Computed values

We ran r2SCAN on AgGaAlP5 (I-4, #82) and found that its formation energy is -0.26 eV/atom.
When Mg14GeO13 (R-3m, #166) is calculated with r2SCAN, the width of the clear window above the lowest plasmon is 0.12 eV, the width of the hyperbolic range of photon energy is 1.32 eV, the chroma C* is 37, the lightness L* is 53, the redness a* is -2 and the yellowness b* is 37.
We ran HSE06 on Al8Ti3N12 (P31m, #157) and found that its calculated band gap is 2.08 eV.
When K2CuO2 (Immm, #71) (temperature: 300) is calculated with r2SCAN+U (remark: without scattering by spins), the lattice thermal conductivity in its best direction at 300 K by the Boltzmann equation in r2SCAN+U is 9.90 W/(m K), the mean lattice thermal conductivity with one isotope of each element at 300 K by the Boltzmann equation in r2SCAN+U is 5.02 W/(m K), the lattice thermal conductivity along a at 300 K by the Boltzmann equation in r2SCAN+U is 1.78 W/(m K), the lattice thermal conductivity along b at 300 K by the Boltzmann equation in r2SCAN+U is 3.30 W/(m K) and the lattice thermal conductivity along c at 300 K by the Boltzmann equation in r2SCAN+U is 9.90 W/(m K).
We ran r2SCAN on beta-Ta3Ge and found that its net magnetic moment is 0.00 μB/atom.
We ran r2SCAN on CuBe2GaTe4 (I-42m) and found that its formation energy is -0.39 eV/atom.
When beta-iron tetraphosphide is calculated with r2SCAN, the formation energy is -0.35 eV/atom.
When C16H20B2N2 (P21/c, #14) is calculated with HSE06, the calculated least direct gap is 2.51 eV.